| crystal | space group | theory | result |
|---|---|---|---|
| Sr3MgZrO6 | R-3c | DFT (r2SCAN) | shear elastic modulus 56 GPa; E 141 GPa |
| Rh15Pt9Sn4 | R-3m | DFT (r2SCAN) | mass per unit volume 14.90 g/cm3; cohesive energy per atom 5.38 eV atom⁻¹; electronic density of states at the Fermi level N(EF) 1.105 per eV per atom |
| Fe2Co3Ga | P-3m1 | DFT (r2SCAN) | magnetization M 1.67 μ_B/atom |
| Ni10CuZn7TlTe2 | I4mm | DFT (r2SCAN) | volume 14.2 A^3/atom |